| Compound | Space group | System | Method | Remark | Result | lab value |
|---|---|---|---|---|---|---|
| Sr2HfPtO6 | C2/m | (001) biaxial strain, ε = +1.5% | r2SCAN | without LO-TO splitting | highest zone-center phonon frequency 800 cm-1 | - |
| Zn2InNO2 | Cmc21 | - | PBEsol+U | - | calculated band gap 0.8 eV | - |
| ScLa2Ga3 | P4/mmm | - | PBEsol | - | formation energy -0.6 eV/atom | - |
| Ti6ZrMoC4 | R3m | - | SevenNet-l3i5 (machine-learned potential) | - | bulk modulus 130 GPa | - |
| HfFe5 | Cmmm | - | PBEsol | - | bulk modulus 194 GPa | - |
| CuNi2Co3 | P4/mmm | - | OFR2 | - | density of states within about 0.2 eV of the Fermi level 0.843 states/eV per atom; spin polarisation near the Fermi level -65.63 %; largest spin moment on one atom 1.802 μB | - |
| gamma′-gallium(II) selenide | - | at p = 2 GPa | rev-vdW-DF2 | - | calculated band gap 0.6 eV | GaSe (phase not stated) at ambient pressure: band gap = 2.05 eV (298 K) |
| Sn2InN | R-3m | - | MACE-MPA-0 (machine-learned potential) | - | bulk modulus 46 GPa | - |
| sodium triniobate | C2/c | - | HISS | - | calculated band gap 5.3 eV | - |
| Zr4MoAl3 | I4/mmm | - | PET-OMat-S (machine-learned potential) | - | formation energy -0.3 eV/atom | - |
| Ta2V2WCr | P4mm | - | r2SCAN+rVV10 | - | formation energy 0.0 eV/atom | - |
| Hf6O | P-31m | - | HSE06 | - | calculated band gap 0.0 eV | - |
| Hf2SnSiO8 | Cmm2 | - | r2SCAN50 | - | calculated band gap 8.3 eV | - |
| KBa2SbO5 | Immm | in the KBa2BiO5 lattice | PBEsol | without LO-TO splitting | highest zone-center phonon frequency 567 cm-1 | - |
| In4NPAs2 | P3m1 | (10-10) biaxial strain, ε = -1.5% | SevenNet-0 (machine-learned potential) | - | lowest optical phonon at the zone centre (negative if imaginary) 21.06 cm⁻¹ | - |
| La2Ag2Al | Immm | - | HSE06 | without LO-TO splitting | highest zone-center phonon frequency 222 cm-1 | - |
| LuScCF2 | C2/m | - | WC | doubtful: it includes the strain energy of another functional's geometry | formation energy -2.5 eV/atom | - |
| Al2Ga3N4P | Imm2 | - | PET-OMat-S (machine-learned potential) | - | volume 13 Å³/atom | - |
| SrZrRh2 | P4/mmm | - | PBEsol+DMFT | - | largest lasting moment of a d shell in the paramagnet 0.034 μB; largest instantaneous moment of a d shell 1.129 μB; mass enhancement of the quasiparticles 1.060 | - |
| Na2SnZrSe4 | P2/m | - | r2SCAN | - | lowest optical phonon at the zone centre (negative if imaginary) 56.77 cm⁻¹ | - |
| Al4Sb3As | Pm-3m | - | HSE06 | doubtful: the cell and its end members may not have kept one structure | energy of mixing from AlAs and AlSb in the Fm-3m structure 49.15 meV/atom | - |
| Cd3SnS3Te | R3m | in the Cd3ZnS3Te lattice | evGW0@r2SCAN | - | calculated band gap 1.6 eV | - |
| TiHf2O6 | P-31m | - | TM | - | calculated smallest direct gap 2.345 eV | - |
| TaVSn | Imma | - | HSE06 | - | calculated band gap 0.0 eV | - |
| Sb2AlP2As | P-3m1 | - | PBEsol | - | bulk modulus 87 GPa | - |
| Zn5S4Se | I-4 | - | LDA | - | volume 19 Å³/atom | - |
| ZrCoZn | Cmcm | uniaxially strained by +1.6% along [001] | MACE-MPA-0 (machine-learned potential) | - | lowest optical phonon at the zone centre (negative if imaginary) 118.2 cm⁻¹ | - |
| MoP2 | C2/m | at 3 GPa | PBEsol | - | volume 14 Å³/atom | - |
| ScVO4 | Cmcm | - | r2SCAN+rVV10 | doubtful | hole mass (harmonic mean over directions) 1.979 m_e | - |
| HfPd2Cu | P4/mmm | - | PBEsol | - | density of states within about 0.2 eV of the Fermi level 0.898 states/eV per atom; mean Fermi velocity 2.618 10⁵ m/s | - |
| Ti8Mo2NiPt | I4/mmm | (100) biaxial strain, ε = -0.75% | HSE06 | - | calculated band gap 0.0 eV | - |
| SnSi3 | P3m1 | (0001) biaxial strain, ε = +0.75% | PBEsol | - | energy relative to the unstrained cell 1.281 meV/atom; mean in-plane stress, positive in tension 1.268 GPa | - |